Calculated properties

[DLPNO-CCSD(T)/CBS//B3LYP-D4 plus ωB97M-V/SMD solvation] B–O cleavage of [BF3-OSiH3]⁻(aq) by OH⁻(aq) (borosilicate glass cluster model), with 3 extra water molecules treated explicitly, 1 mol L⁻¹ etchant, direct pathway involving no adduct (remark: this method missed its lab check; continuum solvation is poor at so high a charge): Gibbs free energy barrier at 25 °C (largest rise from the reactants or any preceding minimum) = 194.4 kJ/mol, log10(k_Eyring/s⁻¹) per bond at 25 °C with 1 mol/L etchant = -21.3
[r2SCAN+rVV10] 2-atom Zn cluster on θ-TaN(0001) with a full layer of NH in the sites of the next N, lowest-energy structure found, unreacted with the surface (remark: this method missed its lab check; the program warned about an electronic state; the slab's magnetism may be an artefact; an idealized termination): energy released per atom when isolated adatoms aggregate into the cluster (positive if exothermic) = 0.07 eV, energy cost of splitting off one atom as an isolated adatom = 0.14 eV, E_form per atom (vs. bulk metal) = 1.41 eV, mean adsorption energy per atom relative to free atoms (positive = exothermic) = 0.27 eV
[r2SCAN-D4//ωB97X-D3(BJ)] gas-phase protonolysis AlH(CH3)2 + (CH3)2NNH2 → AlH(CH3N(CH3)NH)(CH3) + CH4 (remark: the same calculation in ωB97M-V missed its lab check on activation energies): enthalpic barrier at 298 K from infinitely separated reactants along the singlet reaction path = -10.5 kJ/mol
[DFT-LDA] polar orthorhombic (Pca21) Hf0.75Zr0.25O2 with Mg on 3.12% of the cation sites and compensating vacancies on 1.56% of the O sites, stress-free, one quasi-random Hf23Zr8MgO63 cell, single domain, axis 1 the long one and 3 along the polarization as counted from fluorite (remark: not checked against measurements): second-order elastic constant C44 = 87 GPa, second-order elastic constant C55 = 91 GPa, second-order elastic constant C66 = 128 GPa
[HSE06 hybrid DFT] c-indium oxide, point defect N_{O}, charge +2, spin 1/2, about C1 symmetry, nucleus: O with 4 In at 2.16 to 2.23 Å, 2.71 Å from the atom with the most spin: smallest-magnitude principal value of the ¹⁷O hyperfine tensor = -7.42 MHz, principal component of A(¹⁷O) with the second-largest magnitude = -7.89 MHz, ¹⁷O HFC principal value A_ii (greatest in magnitude) = -31.1 MHz, core-polarization contribution to the ¹⁷O isotropic hyperfine coupling constant = 6.29 MHz
[r2SCAN+rVV10] pristine GaAs(110), Sn atom (bonded to 3 N, and to As of the surface) of intact adsorbed Sn(NMe2)4, adsorbate coverage of 0.74 per nm² (remark: partly dissociated, with a bond stretched by over 18%): Sn-N bond length (min) = 2.05 Å, maximum Sn–N bond length = 2.19 Å, adsorbate–surface Sn–As bond length = 2.65 Å, z coordinate relative to the highest non-hydrogen atom of the slab without adsorbate = 2.2 Å
[r2SCAN meta-GGA] amorphous indium-zinc oxide (5:1 In:Zn), O atom (bonded to 3 In and 1 Zn; 2.87 Å from the defect) at an O vacancy holding one H (charge -1; as H on metal; the missing O was bonded to 3 In; nearest metals In at 1.8 Å, In at 2.1 Å, In at 2.4 Å, In at 3.4 Å and In at 3.6 Å) (remark: such values missed their lab check; a learned potential made the glass; it may ionize in a larger cell; metals trap two of the electrons, and in HSE06 such forms are almost never as stable as charge +1; the sign means little, as η is near 1): C_Q(¹⁷O) = -3.41 MHz, η_Q = 0.95
[r2SCAN on r2SCAN+rVV10 geometries] pristine AlN(10-10), intact adsorbed hexafluorobutadiene, adsorbate coverage of 1.08 per nm² (remark: at best metastable, as a reacted form is lower): adsorption-induced vacuum level shift ΔE_vac (relative to the surface without adsorbate) = 0.45 eV
[ωB97M-V//ωB97X-D3(BJ)] gas-phase protolysis Pt(MeCp)(CH3)3 + CH3C(O)OH → Pt(CH3C(O)O)(CH3)3 + MeCpH, MeCpH: 1-methylcyclopentadiene (remark: this method missed its lab check on transition metals' reaction enthalpies): ΔH_rxn at 298 K = 51.9 kJ/mol, ΔG_r at 1 bar and 100 °C = 47.2 kJ/mol, ΔG_r at 1 bar and 200 °C = 45.7 kJ/mol, ΔG_r at 1 bar and 300 °C = 44.1 kJ/mol, ΔG_r at 1 bar and 400 °C = 42.6 kJ/mol
[PBEsol ΔSCF on HSE06 geometries] Al2O3 on the cation-terminated (001) face of In0.5Ga0.5As, O atom (bonded to 3 Al at 1.70 to 1.93 Å; 5.0 Å from the defect's centre; 5.2 Å into the amorphous Al2O3 from the interface) at an O vacancy (charge 0; 0.8 Å into the amorphous Al2O3 from the interface) in a stack (remark: atoms' shifts narrowly missed their lab check; one small model of the interface; the alloy is an ordered stand-in; atoms move off their sites): defect-induced shift in the O 1s binding energy of the same atom = -0.07 eV, O 1s binding-energy shift excluding final-state screening, vs. the same atom with no defect = -0.04 eV, final-state (screening) contribution to the O 1s binding energy shift relative to the same atom in the defect-free structure = -0.03 eV
[DD-r2SCAN] monoclinic ZrO2 (P21/c), As on Zr's site, net spin 1 μB at charge -2 and 0 μB at charge -3 (remark: one charge is never the lowest (negative U); the same atoms are lower as another defect; a lower electronic state was found; such barriers missed their lab check, and real ones can be far lower): classical electron-capture energy barrier from the crossing of the configuration-coordinate curves, initial charge -2 = 0.06 eV, Marcus barrier for electron capture in charge state -2 = 0.05 eV
[rev-vdW-DF2] the reaction MoOI2* → MoOI* + I* on Mo/Si-terminated tetragonal MoSi2(110) (remark: the saddle has no imaginary mode on a rigid slab): Mo–I distance in the transition state, breaking bond = 3.60 Å, q_ads(TS), net Bader charge = -1.66 e, ΔZPE‡ (forward) = -0.01 eV